Calculated properties

At the LAK on r²SCAN geometries level, an O atom (bonded to 2 In and 1 Zn; 2.25 Å from the defect) at an O vacancy holding one H (charge -1; as H on metal; the missing O was bonded to 3 In and 1 Zn; nearest metals In at 1.7 Å, Zn at 2.0 Å, In at 2.5 Å, In at 2.7 Å and In at 2.8 Å) in low-density non-crystalline InGaZnO4 (mass density 5.53 g/cm³) (remark: such values missed their lab check; a learned potential made the glass; it may ionize in a larger cell; metals trap two of the electrons, and in HSE06 such forms are almost never as stable as charge +1; the sign means little, as η is near 1) shows a ¹⁷O NMR quadrupolar coupling parameter C_Q of -2.80 MHz.